DFT results

compound  space group  method  remark  result  expt.
orthorhombic TlLiSe  Pnma  a calculation of effective masses (r²SCAN on HSE06+D3's structure, without spin-orbit coupling)  -  hole effective mass in the lightest direction 0.33 m_0; largest principal effective mass of holes 1.60 m_0; energy separation between the highest and second-highest valence bands at the VBM k-point 0.83 eV; closest approach in energy of the next band to the lowest conduction band in the vicinity of the CBM 0.00 eV; minimum VB1–VB2 splitting over states near the VBM 0.51 eV; direction-averaged effective mass of electrons or holes, whichever is heavier (r2SCAN) 0.46 m_0  -
Na4H3  R-3m  r²SCAN+rVV10  -  mean atomic volume 17 Å³ per atom  -
rhombohedral BeLiB3N4  R3m  at 0 K, PBE  -  maximum rij^S 4.46 pm/V; highest clamped EO figure of merit n³r 35.2 pm/V; largest clamped electro-optic figure of merit n³r/ε with ε along the field 5.84 pm/V  -
trigonal In2PdTe3  P-3m1  r2SCAN  -  formation energy per atom -0.4 eV/atom  -
hexagonal ZnKP  P6_3/mmc  r²SCAN+rVV10 with independent particles and HSE06's gap, where absorption reaches 1 per μm  -  absorption onset (α = 1 μm⁻¹) 1.81 eV  -
orthorhombic PdGeS3  Cmmm  r2SCAN  -  total magnetic moment per atom 0.0 μB per atom  -
hexagonal GaNi3Te2  P6_3/mmc  r²SCAN+rVV10  -  formation energy per atom -0.3 eV/atom  -
cubic Cu2P  Fm-3m  isotropic Eliashberg theory in r²SCAN  -  isotropic Eliashberg Tc (r2SCAN) 0.0 K  -
tetragonal K7Cs2O3I3  P4/mmm  r²SCAN+rVV10  -  static dielectric constant ε0 10  -
rhombohedral In2S3 (diindium trisulfide)  R3m  optB86b-vdW  -  formation energy per atom -0.6 eV/atom  In2S3 (SOL-A): formation enthalpy = -85 kcal/mol (298 K)
KSrSb  P4/nmm  r2SCAN  -  static dielectric constant ε0 15  -
cubic HgCaLi12  Fm-3c  r²SCAN, for the best-conducting or the mean polarisation  -  first plasmon energy Ep (best-conducting or mean polarisation) 7.41 eV  -
tetragonal ScDyOS2  P4/nmm  r2SCAN  -  average sound velocity vm 3.11 km s⁻¹; maximum sound velocity over all directions 5.95 km s⁻¹; minimum sound velocity over all directions 2.13 km s⁻¹; polycrystalline acoustic impedance 27.2 MRayl; amorphous limit of the lattice thermal conductivity at room temperature from the Cahill model 0.79 W/(m K)  -
orthorhombic ScLi5Cl8  Cmmm  r2SCAN  -  formation energy per atom -2.2 eV/atom  -
hexagonal Sr4I5F3  P-62m  r2SCAN  without LO-TO splitting  highest Γ-point phonon frequency 269 1/cm  -
InSn2I5  I4/mcm  r2SCAN  or more  heaviest principal electron mass 50 m_0  -
hexagonal SnGaLi  P-6m2  r2SCAN  -  formation energy per atom -0.3 eV/atom  -
KAlBr4  P212121  r2SCAN  -  formation energy per atom -1.6 eV/atom  -
trigonal AuSbTe  P3m1  PBEsol with the coupling to phonons  -  Sommerfeld coefficient 4.85 mJ/(mol K²)  -
tetragonal Hf2SbN2  I4/mmm  PBE  -  volumetric mass density 9.47 g cm⁻³; energy above the lowest-energy combination of other phases 187 meV/atom; cohesive energy (E_coh) 6.35 eV/atom; density of states at the Fermi level 0.12 per eV per atom  -
orthorhombic TaNCl  Pmmn  r²SCAN+rVV10  -  formation energy per atom -1.4 eV/atom  -
La2SiO4Se  Pbcm  HSE06  without LO-TO splitting  highest Γ-point phonon frequency 958 1/cm  -
orthorhombic platinum monosilicide  Pnma  r2SCAN  -  total magnetic moment per atom 0.0 μB per atom  -
ZnGa2GeN4  P-42m  HSE06  -  mean atomic volume 11 Å³ per atom  -
rhombohedral ScAlO3 (scandium orthoaluminate)  R3m  DD-r²SCANH  -  calculated band-gap energy 7.2 eV  -
cubic CsIO3 (caesium iodate)  I-43m  r²SCAN+rVV10  -  total magnetic moment per atom 0.0 μB per atom  -
orthorhombic NbBr2F2  Immm  HSE06  -  calculated band-gap energy 2.9 eV  -
hexagonal TiCs2Ge3O9  P6_3/m  r²SCAN+rVV10  -  total magnetic moment per atom 0.0 μB per atom  -
cubic ZnMg2Te  Fm-3m  r²SCAN+rVV10, from the optical spectrum  -  Drude plasma energy ħω_p 4.73 eV  -
tetragonal LuBF6  P-4  r2SCAN  -  volumetric mass density 4.54 g cm⁻³; cohesive energy (E_coh) 5.64 eV/atom  -
tetragonal Ba3Ge4Te  I4/mcm  r2SCAN  -  mean atomic volume 34 Å³ per atom  -
cubic MgLiGe  F-43m  PBEsol  -  total magnetic moment per atom 0.0 μB per atom  -